First-principles data

pristine cobalt (0001) substrate, surface Co atom (bonded to H and 9 Co; level with the adsorbate-free surface's top heavy atom; one of 2 alike) beside the adsorbed product of the step GeH4 → GeH3* + H*, coverage 1.19 per nm² by RPBE ΔSCF on r2SCAN+rVV10 geometries (remark: its lab check passed, but had no case like this; its calibration, in a metal, may not carry over; the product may have lower forms; about the mean of a spin-split line) -> BE(Co 2p3/2) relative to the Fermi edge with single-line experimental calibration 778.18 eV